Computed values

With DFT (r2SCAN), we obtain for Cs<sub>2</sub>RbAl<sub>3</sub>F<sub>12</sub> [R-3m] a quadrupole coupling size (Rb) of 3.63 MHz, a highest NQR line (Rb) of 1.82 MHz, a field gradient Vzz (Al) of -3.25 ×10²¹ V/m², a field gradient's asymmetry (Al) of 0.08, a quadrupole coupling size (Al) of 11.5 MHz and a highest NQR line (Al) of 3.45 MHz.
Calculations on RbKSiTe<sub>2</sub>S [C2/m] with r2SCAN+rVV10 yield a quadrupole coupling size (S) of 22.0 MHz and a highest NQR line (S) of 11.4 MHz.
With r2SCAN+rVV10, we obtain for C8H8ClNO2 [P21] a quadrupole coupling size (Cl) of 69.2 MHz and a highest NQR line (Cl) of 34.6 MHz.
With r2SCAN+rVV10, we obtain for Cs<sub>3</sub>H<sub>2</sub>Br [P-3m1] a quadrupole coupling size (Br) of 16.7 MHz and a highest NQR line (Br) of 8.34 MHz.
With r2SCAN+rVV10, we obtain for Cs2Cu2TiS4 [P42/mcm] a quadrupole coupling size (Cu) of 10.0 MHz, a highest NQR line (Cu) of 5.13 MHz, a field gradient Vzz (Ti) of 1.50 ×10²¹ V/m², a field gradient's asymmetry (Ti) of 0.00, a quadrupole coupling size (Ti) of 8.95 MHz and a highest NQR line (Ti) of 1.92 MHz.
With DFT (r2SCAN), we obtain for Mg2HfNb3N6 [C2/m] a quadrupole coupling size (Hf) of 519 MHz and a highest NQR line (Hf) of 108 MHz.
With DFT (r2SCAN), we obtain for YbPdGa [Pnma] a quadrupole coupling size (Ga) of 21.0 MHz and a highest NQR line (Ga) of 11.1 MHz.
Calculations on CsGaH<sub>4</sub> [Pnma] with DFT (r2SCAN) yield a quadrupole coupling size (Ga) of 6.38 MHz and a highest NQR line (Ga) of 3.23 MHz.
With DFT (r2SCAN), we obtain for Ca<sub>2</sub>N<sub>2</sub>I [C2/c] a quadrupole coupling size (N) of 3.53 MHz, a highest NQR line (N) of 2.76 MHz, a field gradient Vzz (I) of 16.7 ×10²¹ V/m², a field gradient's asymmetry (I) of 0.41, a quadrupole coupling size (I) of 278 MHz and a highest NQR line (I) of 80.7 MHz.
Calculations on MnRu2Zn [P4/mmm] with DFT (r2SCAN) yield a quadrupole coupling size (Ru) of 16.2 MHz, a highest NQR line (Ru) of 4.85 MHz, a field gradient Vzz (Zn) of 0.09 ×10²¹ V/m², a field gradient's asymmetry (Zn) of 0.00, a quadrupole coupling size (Zn) of 0.258 MHz and a highest NQR line (Zn) of 0.077 MHz.
Calculations on CaNi<sub>6</sub>Al<sub>12</sub> [R-3m] with DFT (r2SCAN) yield a quadrupole coupling size (Ni) of 4.20 MHz and a highest NQR line (Ni) of 2.25 MHz.
With DFT (r2SCAN), we obtain for Ca<sub>3</sub>Ni<sub>6</sub>Pd<sub>2</sub>Pt [R-3m] a quadrupole coupling size (Pd) of 71.0 MHz and a highest NQR line (Pd) of 21.3 MHz.